DFT results

The (101̄1) face of rhombohedral Mg₄Pt₂Ag (R3̄m, No. 166) (11.5 Å film) was studied in r2SCAN+SOC (remark: doubtful), where its D(E) averaged from about 0.2 eV below to about 0.2 eV above EF equals 0.345 states/eV per atom.
Within vdW-DF-cx, the (112̄0) face of rhombohedral PdTe (R3m, No. 160) (5.5 Å film) is found to have a D(E) averaged from about 0.2 eV below to about 0.2 eV above EF of 0.558 states/eV per atom.
Within PBEsol, hexagonal VMo₂CrN₄ (P6̄m2, No. 187) is found to have an E_form of -0.80 eV per atom.
The (010) face of orthorhombic Cd₄ZnS₄Se (Imm2, No. 44) (8.1 Å film) was studied in HSE03+SOC, where its valence band maximum below the vacuum level equals 6.24 eV.
A neutral Mo vacancy defect in cubic HfTiMoNi (F4̄3m, No. 216) (32-atom cell) was studied in HSE06, where its D(E) averaged from about 0.4 eV below to about 0.4 eV above EF equals 0.497 states/eV per atom.
Within MACE-MPA-0 (machine-learned potential), monoclinic Ru₃CoNi₂ (Cm, No. 8) is found to have a lowest Γ-point phonon frequency excluding acoustic modes (imaginary reported as negative) of 105.8 cm⁻¹.
rhombohedral Hf₂MnFe₃ (R3̄m, No. 166) was studied in PBEsol, where its average volume per atom equals 13.6 Å3/atom.
Within WC, the (110) face of tetragonal TiNi₄ (I4/m, No. 87) (11.9 Å film) is found to have a theoretical Eg of 0.00 eV.
monoclinic Al₃GaBP₅ (Cm, No. 8) was studied in MACE-MPA-0 (machine-learned potential), where its E_form equals -0.41 eV per atom.
Within r²SCAN, C substituting for As (site 2 of 2) in In4P2AsSb (Cm) (1 in 6) is found to have a substitution energy E_sub of 3.03 eV.
Co substituting for Cu (9-fold site) in SrNi4Cu8 (I4/mmm) (3.12% Co) was studied in r²SCAN, where its D(E) averaged from about 0.4 eV below to about 0.4 eV above EF equals 0.605 states/eV per atom, its near-EF spin polarization equals -12.51 % and its maximum atom-resolved spin moment equals 2.044 μB.
Within PBEsol, orthorhombic PdAg₅ (Cmmm, No. 65) is found to have an average volume per atom of 16.2 Å3/atom.
Within EAM (force field), tetragonal Ni₂AuCu (I4̄m2, No. 119) is found to have a bulk modulus B of 122 GPa.
Y substituting for La (next to 1 Sn and 5 Te) in La5SnTe4 (I4/m) (1 in 15) was studied in PBEsol, where its D(E) averaged from about 0.4 eV below to about 0.4 eV above EF equals 0.561 states/eV per atom.
Within OFR2, Ag replacing Pt in hexagonal Pt₃In₂ (P6₃/mmc, No. 194) (1 in 24) is found to have a D(E) averaged from about 0.4 eV below to about 0.4 eV above EF of 0.230 states/eV per atom.
The (001) face of monoclinic V₃WCr (C2/m, No. 12) (5.8 Å film) was studied in PET-OMat-S (machine-learned potential), where its surface formation energy equals 2.85 J m⁻².